crystal  symmetry  method  remark  magnetic moment [μB/atom]
Bi3 Gd1 Li1 Pb3  R$\bar{3}$m  DFT-r2SCAN  -  0.0
Cr1 F6 Pd1 Rb1  P4$_{2}$/mmc  r²SCAN+U  -  0.6
CsCuPdF6  Imma  DFT-r2SCAN  -  0.0
O8 P2 Rb1 Ta1  C2/m  DFT-r2SCAN  -  0.0
O4 Pr1 Ta1  P2/c  DFT-r2SCAN  4f moments left out  0.0
elpasolite Rb$_{2}$KGaF$_{6}$  -  DFT-r2SCAN  -  0.0
As1 Be1 Fe6  Fm$\bar{3}$m  DFT-r2SCAN  -  1.9
Br6 Co1 K2 Li1  Fm$\bar{3}$m  r²SCAN+rVV10  -  0.0